sX-LDA gives the (11-20) surface of LaHfAs2 (R-3m) (10.0 Å film) a work function of 3.58 eV. HSE predicts that a slab cut parallel to the (110) plane of Al3 Au1 Ru2 (~11 Å thick, indexed on the ordered crystal's axes) (remark: doubtful) has a work function of 4.79 eV. r²SCAN gives the (101) surface of Hf2Ge (I4/mcm) (6.1 Å film) a work function of 3.41 eV. r²SCAN gives the (110) surface of La2 Mg1 Y1 (P4mm) (5.2 Å thick film) a work function of 2.91 eV. GGA-PBEsol predicts that the (11-20) surface of La4Zn3Ga (R-3m) (5.2 Å film) has a work function of 2.88 eV. GGA-PBEsol gives the (110) surface of Ni1 Rh3 (Pmmm) (6.5 Å thick film) a work function of 5.20 eV. r²SCAN gives a slab cut parallel to the (0001) plane of Ag3 Mg1 (around 7 Å in thickness) (remark: doubtful) a work function of 4.31 eV. r²SCAN gives the (11-20) surface of Co1 Ni1 Si3 Ta1 (R3m) (5.8 Å thick film) a work function of 4.52 eV. MS-B86bl gives the (11-20) surface of C1 Cr1 Ti1 (R3m) (5.9 Å thick film) a work function of 3.06 eV. r²SCAN+rVV10+SOC predicts that the (100) surface of Ta1 W3 (Immm) (9.5 Å thick film) has a work function of 4.28 eV. r²SCAN predicts that the (010) surface of Ca2 P1 Pt1 (Amm2) (8.6 Å thick film) has a work function of 2.96 eV. GAM gives the (100) surface of Au1 Ni2 Zn1 (Pmmn) (4.2 Å thick film) a work function of 4.72 eV.